{"formula": "Ti(N(CH3)2)2(HCl)(NH)Cl adsorbed on N/Ti-terminated TiN(100)", "xc": "rev-vdW-DF2", "net Bader charge on the adsorbate [e]": -0.99, "work function change on adsorption (one adsorbate per 1.34 nm²) [eV]": 0.28, "highest harmonic wavenumber of the adsorbate [cm-1]": 3398}